Calculated properties

fifth intermediate in the aqueous oxidation of the Si-Si bond of SiF3-SiF3 (a cluster model of silicon) by H2O2, 3 further explicit waters, etchant at 1 mol/L, multistep oxidation; at this point: adduct / B3LYP-D4/C-PCM / Si-Si distance (bond to the leaving group) 2.376 Å
reaction Pt(CH3)3Cp(g) + 2 HCHO(g) → Pt(s) + 4 C2H2(g) + 2 CO(g) + 5 H2(g) / r2SCAN+rVV10//rev-vdW-DF2 (remark: this method missed its lab check, putting depositions too far uphill) / electronic reaction energy 10.29 eV / reaction free energy with each gas at 1 bar (200 °C) 3.87 eV / reaction free energy with each gas at 1 bar (300 °C) 2.79 eV / reaction free energy with each gas at 1 bar (400 °C) 1.69 eV
gas-phase reaction WF6 + Si(NH2)(OSiH3)3 → W(NH2)F5 + SiF(OSiH3)3, second reactant: a molecular model of an amino group on oxide; surface modeled: silicon oxynitride / r2SCAN-D4//ωB97X-D3(BJ) (remark: not checked against measurements) / reaction enthalpy at 298 K -31.6 kJ/mol
4H-SiC in P63mc, B on C's site next to Cl on C's site, 4H polytype, charge +1, spin 1/2, on the hexagonal site of C and the quasi-cubic site of C, about Cs symmetry, nucleus: Si with 4 C at 1.88 to 1.91 Å and 1 Si at 2.61 Å, 2.61 Å from the atom with the most spin / PBEsol on HSE06 geometries / net spin on the atom (in its Voronoi cell) 0.050 electrons
vacant O site near the amorphous SiO$_2$/monolayer MoS$_2$ interface, 2.5 Å into the amorphous SiO2 from interface 1, total charge 0, reaction: Si-Si + HCl → Si-Cl + H-Si / r2SCAN+rVV10 (remark: one path at one site in one model; not checked against measurements) / energy of the initial state relative to the neutral site alone and HCl in the gas -0.56 eV / energy of the transition state relative to the neutral site alone and HCl in the gas 0.27 eV / energy of the final state relative to the neutral site alone and HCl in the gas -2.64 eV
reaction Al(N(CH3)2)2* → Al(N(CH3)2)* + N(CH3)2* on Al/Cu-terminated θ-CuAl2(101) / optB88-vdW//rev-vdW-DF2 (remark: the same calculation in rev-vdW-DF2 missed its lab check; the surface itself rearranges) / activation barrier from the adsorbed reactant 0.38 eV
solid Eu(diglyme)(hfac)3, disordered molecular crystal modeled as ordered, space group P21/c, 4 formula units in the primitive cell / rev-vdW-DF2 (remark: this method missed its lab check on differences between like compounds; this functional's sublimation energies depend on the pseudopotentials) / static sublimation energy (no vibrations) 152.2 kJ/mol / sublimation enthalpy at 298 K (estimated as the static energy minus 2RT) 147.3 kJ/mol / energy to separate the crystal into unrelaxed molecules 171.9 kJ/mol / energy change of a free molecule on relaxing from its shape in the crystal -19.7 kJ/mol
amorphous In-Ga-O with In:Ga = 1:2, hydroxyl's O at interstitial H (charge +1) / r2SCAN with a full core hole (remark: such values missed their lab check; a learned potential made the glass; some sites aren't minima in HSE06; some sites include a lasting rearrangement of the glass) / shift of the onset of the O K-edge absorption (relative to the same atom without the defect, highest of 32 sites) 2.80 eV / scatter (1σ) of the shift of the onset of the O K-edge absorption (over 32 sites) 0.45 eV / shift of the onset of the O K-edge absorption (relative to the same atom without the defect, mean over the 7 sites where it's bonded to 2 Ga) 1.83 eV / shift of the onset of the O K-edge absorption (relative to the same atom without the defect, mean over the 7 sites where it's bonded to 2 In and 1 Ga) 1.82 eV / shift of the onset of the O K-edge absorption (relative to the same atom without the defect, mean over the 10 sites where it's bonded to 1 In and 1 Ga) 1.69 eV / shift of the onset of the O K-edge absorption (relative to the same atom without the defect, mean over the 4 sites where it's bonded to 1 In and 2 Ga) 1.76 eV
gaseous As(OH)2, name: dihydroxoarsenic / binary-encounter-Bethe (BEB) theory on G0W0 levels//ωB97X-D3(BJ) (remark: not checked against measurements) / electron energy at the peak of the ionization cross section 78 eV
the reaction Si3H8* → SiH3SiH2SiH2* + H* on Si-terminated IrSi(011) (axes b < a < c) precovered with 5.1 F per nm², 1.57 nm² cell / harmonic transition-state theory on rev-vdW-DF2 (remark: this method missed its lab check on clean surfaces' barriers) / log10 of the backward rate constant in s⁻¹ (300 °C, per site at unit coverages) -0.9
WS2, recoiling S atom, 2H polytype, bonded to 3 W, 168-atom cell at 0 K, at r2SCAN+rVV10's lattice, kicked about 3° off [11-20], 47° from pointing at a bonded neighbour, on a line that passes 0.2 Å from the S atom 3.2 Å ahead, one trajectory after a recoil of 24.8 eV / HSE06 on r2SCAN geometries (remark: not checked against measurements) / energy stored in the relaxed damage 6.54 eV
Si–O bond cleavage in Si(OSiH$_3$)F$_2$-OSiH$_3$ (a cluster model of SiO$_2$) by OH⁻ in aqueous solution, 6 additional explicit water molecules, 1 M etchant, associative mechanism / ωB97M-V/SMD//B3LYP-D4 (remark: this method missed its lab check) / Gibbs energy of the third intermediate relative to the separated reactants (adduct, 25 °C) 8.9 kJ/mol / Gibbs energy of the fourth transition state relative to the separated reactants (H transfer, 25 °C) 11.3 kJ/mol / Gibbs energy of the fourth intermediate relative to the separated reactants (adduct, 25 °C) 0.6 kJ/mol / Gibbs energy of the fifth intermediate relative to the separated reactants (adduct, 25 °C) 0.4 kJ/mol / Gibbs energy of the product complex relative to the separated reactants (25 °C) -42.6 kJ/mol